Calculated properties

compound, system, functional, remark, result
clean Si(001)-2×1, "band of the bend of H bonded to Si and Sn (the lower in wavenumber of 2 such; one mode per cell) at the reacting site after the step SnH4(g) → SnH3* + H* (at neighbouring atoms of two dimers in one row (bare Si and bare Ge)), 2.4 nm² cell", PBEsol, "not checked against measurements; the product may have lower forms; less sure, as it couples to atoms that were held", absolute IR intensity A per cell (E-field perpendicular to the surface) 2.2 km/mol
a 5-atom Ti cluster on monolayer WS2, "lowest form found, unreacted with the surface", r2SCAN+rVV10, this method missed its lab check; the intact adatom is only metastable; rests on an intact structure that is metastable against reacting with the surface, per-atom dissociation energy of the supported cluster into isolated adatoms 1.32 eV; energy to remove one atom from the cluster as an isolated adatom 1.66 eV